Calculated properties

## reaction Rh(EtCp)(chd)* → Rh(chd)* + (EtCp)* on Rh(111) precovered with 10.2 H per nm², 1.57 nm² cell, chd: 1,3-cyclohexadiene
harmonic transition-state theory on optB88-vdW//rev-vdW-DF2 results
remark: the same calculation in rev-vdW-DF2 missed its lab check on clean surfaces' barriers; any barrier to entering the layer is left out; DFT didn't follow the whole path; the saddle is mainly another motion than the bond's breaking; may be too fast, as any rise to the separated fragments isn't counted
log10 of the unblocked reaction probability per gas-surface encounter at 300 °C (no blocking by the layer): 0.0

## CH₃CH(CH₃)OH* → CH₃CH(CH₂)OH* + H* over Mo(110) carrying 1.1 PhMe/nm², slab cell with a surface area of 1.75 nm²
harmonic transition-state theory on r2SCAN+rVV10//rev-vdW-DF2 results
remark: the same calculation in rev-vdW-DF2 missed its lab check on clean surfaces' barriers; any barrier to entering the layer is left out; may be too fast, as any rise to the separated fragments isn't counted
log10 of the unblocked reaction probability per gas-surface encounter at 300 °C (no blocking by the layer): -1.4

## the reaction Ir(MeCp)(chd)* → Ir(cyclo[CH2CHCHCHCHCH])(MeCp)* + H* on Ir(211) precovered with 7.7 NH per nm², 1.82 nm² cell, chd: 1,3-cyclohexadiene
harmonic transition-state theory on rev-vdW-DF2 results
remark: this method missed its lab check on clean surfaces' barriers; the barrier may be far too high, as the path may not begin at the reactant's lowest pose; the barrier may be too low, as DFT didn't follow the whole path; DFT didn't follow the whole path; may be too fast, as any rise to the separated fragments isn't counted
log10 of the unblocked reaction probability per gas-surface encounter at 300 °C (no blocking by the layer): -3.7

## reaction Ru(hfac)2(CO)2* → Ru(CF3C(O)CC(CF3)O)(hfac)(CO)2* + H* on Ru(0001) precovered with 3.8 CO per nm², 1.59 nm² cell, hfac: hexafluoroacetylacetonate
harmonic transition-state theory on r2SCAN+rVV10//rev-vdW-DF2 results
remark: the same calculation in rev-vdW-DF2 missed its lab check on clean surfaces' barriers; the barrier may be too high, as the path starts above the reactants' lowest state; any barrier to entering the layer is left out; may be too fast, as any rise to the separated fragments isn't counted
log10 of the unblocked reaction probability per gas-surface encounter at 300 °C (no blocking by the layer): 0.0